Computed values

* exchange reaction C3H4O4 + [TeO(OH)5]⁻ ⇌ H2O + [Te(C3H2O4)(OH)5]⁻ in aq. solution, ligand, in any protonation state: malonate: r2SCAN-D4/SMD//B3LYP-D4 with no outer waters (remark: not checked against measurements, and ωB97M-V/SMD's mean absolute error on binding constants is 8.1 log units) log_10 K (25 °C) 3.4
* reaction [HfF(OH)3(H2O)2] + HF ⇌ [HfF2(OH)2(H2O)2] + H2O in aqueous solution: ωB97M-V/SMD//B3LYP-D4 with no outer waters (remark: not checked against measurements, and ωB97M-V/SMD's mean absolute error on binding constants is 8.1 log units) log_10 K (25 °C) 11.2, ΔG° of reaction at 25 °C -64.0 kJ mol⁻¹
* reaction [Sn(OH)6]²⁻ + Cl⁻ + H⁺ ⇌ [SnCl(OH)5]²⁻ + H2O in aqueous solution: r2SCAN-D4/SMD//B3LYP-D4 with 12 explicit outer waters (remark: not checked against measurements, and ωB97M-V/SMD's mean absolute error on binding constants is 1.8 log units) log_10 K (25 °C) 4.6
* reaction [Ge(OH)6]²⁻ + H3PO4 ⇌ [Ge(HPO4)(OH)4]²⁻ + 2 H2O in aqueous solution, ligand, in any protonation state: phosphate: ωB97M-V/SMD//B3LYP-D4 with 12 explicit outer waters (remark: not checked against measurements, and ωB97M-V/SMD's mean absolute error on binding constants is 1.8 log units) log_10 K (25 °C) 9.4, ΔG° of reaction at 25 °C -53.9 kJ mol⁻¹
* reaction [WOF3(H2O)2] + HF ⇌ [WF4(OH)(H2O)] + H2O in aqueous solution: PBE0-D3(BJ)/SMD//B3LYP-D4 with no outer waters (remark: not checked against measurements, and ωB97M-V/SMD's mean absolute error on binding constants is 8.1 log units) log_10 K (25 °C) -2.2
* the aqueous equilibrium [SnF2(OH)2(H2O)2] + HF ⇌ [SnF3(OH)(H2O)2] + H2O: PBE0-D3(BJ)/SMD//B3LYP-D4 with no outer waters (remark: not checked against measurements, and ωB97M-V/SMD's mean absolute error on binding constants is 8.1 log units) log_10 K (25 °C) 5.9
* addition of neutral HF to [MoO(OH)3(H2O)] yielding [MoOF(OH)2(H2O)2] in aqueous medium: PBE0-D3(BJ)/SMD//B3LYP-D4 with no outer waters (remark: not checked against measurements, and ωB97M-V/SMD's mean absolute error on binding constants is 8.1 log units) log_10 K (25 °C) 4.8
* ligand exchange [MoO3(OH)]⁻ + H⁺ + Cl⁻ → [MoO3Cl]⁻ + H2O in water: PBE0-D3(BJ)/SMD//B3LYP-D4 with 12 explicit outer waters (remark: not checked against measurements, and ωB97M-V/SMD's mean absolute error on binding constants is 1.8 log units) log_10 K (25 °C) -5.4
* exchange reaction H2O2 + [CrO2(O2)(OH)]⁻ ⇌ H2O + [CrO(O2)2(OH)]⁻ in aq. solution, ligand, in any protonation state: peroxide: ωB97M-V/SMD//B3LYP-D4 with no outer waters (remark: not checked against measurements, and ωB97M-V/SMD's mean absolute error on binding constants is 8.1 log units) log_10 K (25 °C) 2.7, ΔG° of reaction at 25 °C -15.5 kJ mol⁻¹
* exchange reaction C3H4O4 + [SiO(OH)3]⁻ ⇌ H2O + [Si(C3H2O4)(OH)3]⁻ in aq. solution, ligand, in any protonation state: malonate: DLPNO-CCSD(T)/CBS//B3LYP-D4 plus ωB97M-V/SMD solvation with no outer waters (remark: not checked against measurements, and ωB97M-V/SMD's mean absolute error on binding constants is 8.1 log units) log_10 K (25 °C) 5.9
* reaction of [Ti(OH)4(H2O)2] with C2H5NO2 in water to give [Ti(C2H4NO2)(OH)3(H2O)] and 2 H2O, ligand, in any protonation state: glycinate: ωB97M-V/SMD//B3LYP-D4 with 12 explicit outer waters plus a DLPNO-CCSD(T) correction found without them (remark: not checked against measurements, and ωB97M-V/SMD's mean absolute error on binding constants is 1.8 log units) log_10 K (25 °C) 8.2
* reaction [Sb(OH)3] + C4H6O6 ⇌ [Sb(C4H4O6)(OH)(H2O)] + H2O in aqueous solution, ligand, in any protonation state: L-tartrate: ωB97M-V/SMD//B3LYP-D4 with no outer waters (remark: not checked against measurements, and ωB97M-V/SMD's mean absolute error on binding constants is 8.1 log units) log_10 K (25 °C) 2.6, ΔG° of reaction at 25 °C -15.1 kJ mol⁻¹